Task: estimate the r²SCAN+U result for Mn5 O8 Zn3 (space group P-4).
Answer: frequency of the strongest infrared line 390 cm⁻¹, strength of the strongest infrared line 5314 km/mol per formula unit, strength per volume of all the infrared lines 40.16 km/mol per Å³, share of the strongest infrared line in the strength of all 65 % and highest vibration at Γ, without the longitudinal shift 545 cm⁻¹